{"compound": "a 6-atom Sn cluster on monolayer 1T-PtSe2", "system": "lowest heaped or upright form", "method": "r2SCAN+rVV10", "shortest Sn-Sn internuclear distance in the cluster [angstrom]": 2.87, "minimum distance to surface Se atoms [angstrom]": 2.97, "cluster charge by Bader (QTAIM) partitioning [e]": 0.41, "net spin magnetisation of the cluster by Hirshfeld partitioning [μ_B]": 0.0, "adhesion energy of the cluster to the support, without cluster relaxation energy (positive = attractive) [eV]": 1.07}